{"compound": "Al₃GaP₄", "space_group": "No. 25", "system": "neutral Ga vacancy defect (VGa), under -0.75% of biaxial strain in the (100) plane ({110} on the underlying cubic axes), 32-atom cell", "method": "EV93", "remark": "doubtful: the moment doesn't fit the electron count, so bands are partly filled on this k-mesh", "reflectivity at 589 nm [%]": 19.09, "n at 589 nm": 2.544, "absorption index k at 589 nm": 0.129, "n at 193 nm": 1.382, "absorption index k at 193 nm": 2.893}
{"compound": "AuNi₃Zr₈", "space_group": "No. 21", "system": "Pt incorporated on the Ni sublattice (PtNi) (site 1 of 3), 1 in 9", "method": "r2SCAN", "lattice parameter a [angstrom]": 5.274, "b [angstrom]": 9.429, "unit-cell parameter c [angstrom]": 9.267, "average distance from the dopant site to its 10 nearest neighbors [angstrom]": 2.797, "atomic volume change ΔΩ/Ω_0 [%]": 0.834}
{"compound": "Ni₂Zr₂Sc", "space_group": "No. 127", "system": "(1 0 0) surface, 10.9 Å film", "method": "r2SCAN+rVV10", "calculated E_gap [eV]": 0.00}
{"compound": "rhombohedral TiCdO₃", "method": "PBEsol", "strong-absorption onset (α = 10 μm⁻¹) [eV]": 3.384, "reflectivity at 589 nm [%]": 20.07, "n at 589 nm": 2.623, "absorption index k at 589 nm": 0.000, "n at 193 nm": 2.242, "absorption index k at 193 nm": 1.344}
{"compound": "Ni₂PtPdFe₄Mn₄", "space_group": "No. 8", "method": "PBEsol", "remark": "doubtful", "mean nearest-neighbour (NN) distance of platinum for a coordination number of 12 [angstrom]": 2.559, "mean nearest-neighbour (NN) distance of palladium for a coordination number of 12 [angstrom]": 2.560}
{"compound": "ZrHfN₂", "space_group": "No. 59", "system": "neutral Hf vacancy defect (VHf), 32-atom cell, from the pure elements", "method": "r2SCAN+D3(BJ)", "formation energy [eV]": 4.36}
{"compound": "Pd₂Ti₃Hf", "space_group": "No. 99", "system": "neutral Hf-on-Ti antisite defect (HfTi) (site 1 of 3), 24-atom cell, from the pure elements", "method": "HSE06", "remark": "doubtful: it includes the strain energy of another functional's geometry", "formation energy [eV]": 0.05}
{"compound": "VNbP", "space_group": "No. 157", "system": "neutral Nb-on-vanadium antisite defect (Nb_V), 27-atom cell, from the pure elements", "method": "PBEsol", "formation energy [eV]": 0.66}
{"compound": "α-V₂Zn₃O₈", "system": "Ag incorporated on the Zn sublattice (Ag_Zn) (site 2 of 2), 1 in 6", "method": "r2SCAN+D3(BJ)-ATM", "ΔE_sub [eV]": 3.79}
{"compound": "InPt₅", "space_group": "No. 65", "system": "(0 1 0) surface, 17.9 Å film", "method": "HSE06", "remark": "doubtful: it includes the strain energy of another functional's geometry", "surface energy [J m-2]": 1.93}
{"compound": "PrCd2", "system": "(10-10) film, about 9 Å thick, with Pb for the outermost Cd", "method": "HSE06", "magnetization M [Bohr magnetons per atom]": 0.81}
{"compound": "Mg₃CaSr₂", "space_group": "No. 123", "system": "(1 1 0) surface, 8.6 Å film", "method": "r2SCAN+rVV10", "DOS near E_F (about ±0.2 eV) [states/eV per atom]": 0.945}
{"compound": "Zn₂Cu₂MgSr", "space_group": "No. 164", "method": "r2SCAN", "heat of formation [eV per atom]": -0.17}
{"compound": "Y₃Li₅", "space_group": "No. 38", "method": "PBEsol", "calculated E_gap [eV]": 0.00}
{"compound": "Ca2Ag2Al3Ga3", "space_group": "C2", "method": "r2SCAN", "ρ [g/cm³]": 4.900, "average nearest-neighbor distance [angstrom]": 2.714, "lattice parameter a [angstrom]": 5.809, "b [angstrom]": 11.76, "unit-cell parameter c [angstrom]": 5.814, "lattice angle β of the conventional cell [°]": 90.33}
{"compound": "SnPd₂Ti₂", "space_group": "No. 166", "system": "(0001) surface, 9.5 Å film", "method": "PBEsol", "magnetization M [Bohr magnetons per atom]": 0.00}
{"compound": "NiIrSi", "space_group": "No. 129", "method": "PBEsol", "DOS near E_F (about ±0.2 eV) [states/eV per atom]": 0.780, "modulus of rigidity (Hill average) [GPa]": 75.36, "Young's modulus (Voigt–Reuss–Hill average) [GPa]": 206.4, "C11 [GPa]": 318.7, "C12 [GPa]": 233.9, "C13 [GPa]": 211.3}
{"compound": "Ga2BN3", "space_group": "Amm2", "method": "LDA", "remark": "doubtful: it includes the strain energy of another functional's geometry", "heat of formation [eV per atom]": -0.59}
{"compound": "SiGe₅O₁₂", "space_group": "No. 8", "method": "r2SCAN", "heat of formation [eV per atom]": -1.96}
{"compound": "SnSr₂", "space_group": "No. 62", "system": "(0 0 1) surface, 20.0 Å film", "method": "r2SCAN", "ionisation energy [eV]": 2.58}
{"compound": "PtCu3", "space_group": "P63/mmc", "system": "(0001) surface, 6.3 Å film", "method": "LDA", "DOS near E_F (about ±0.2 eV) [states/eV per atom]": 0.413}
{"compound": "MnMgRb₂F₆", "space_group": "No. 123", "method": "r2SCAN", "remark": "not the ground state", "maximum atom-resolved spin moment [Bohr magnetons]": 4.404}
{"compound": "Ta₂TiGe₆", "space_group": "No. 21", "system": "(0 0 1) surface, 6.7 Å film", "method": "HSE06", "calculated E_gap [eV]": 0.00}
{"compound": "KAgZrF6", "space_group": "P312", "system": "neutral K interstitial, 27-atom cell", "method": "HSE06", "maximum host-atom displacement [angstrom]": 2.322}
{"compound": "GaAuZr", "space_group": "No. 156", "system": "neutral Ga vacancy defect (VGa), 54-atom cell", "method": "r2SCAN", "DOS near E_F (about ±0.4 eV) [states/eV per atom]": 0.348}
{"compound": "Hf2Zr2VN5", "space_group": "C2/m", "system": "(110) surface, 11.9 Å film", "method": "HISS", "remark": "doubtful", "work function Φ [eV]": 3.87}
{"compound": "Ti₂CaO₄", "space_group": "No. 63", "system": "Re incorporated on the Ti sublattice (ReTi), 1 in 12", "method": "optB88-vdW", "DOS near E_F (about ±0.4 eV) [states/eV per atom]": 0.419}
{"compound": "Bi₂LaO₄I", "space_group": "No. 123", "method": "M06-2X", "calculated width of the largest electronic gap close to E_F [eV]": 4.644, "calculated highest occupied to lowest unoccupied eigenvalue gap [eV]": 4.644}
{"compound": "Ni₂MgSi₂", "space_group": "No. 139", "system": "Ge incorporated on the Si sublattice (GeSi), 1 in 10", "method": "r2SCAN+rVV10", "DOS near E_F (about ±0.4 eV) [states/eV per atom]": 0.463}
{"compound": "NiRuSc₂", "space_group": "No. 123", "system": "(1 1 0) surface, 9.0 Å film", "method": "r2SCAN", "surface energy [J m-2]": 1.93}
{"compound": "Pd₂CoFe", "space_group": "No. 139", "method": "PET-OMat-S (machine-learned potential)", "modulus of rigidity (Hill average) [GPa]": 76.30, "Young's modulus (Voigt–Reuss–Hill average) [GPa]": 195.5, "C11 [GPa]": 206.7, "C12 [GPa]": 131.0, "C13 [GPa]": 111.6, "C33 [GPa]": 218.9}
{"compound": "alpha-Zn3P2", "space_group": "P42/nmc", "system": "Bi substituting for Zn (site 3 of 3), 1 in 24", "method": "HSE06", "calculated highest occupied to lowest unoccupied eigenvalue gap [eV]": 0.000}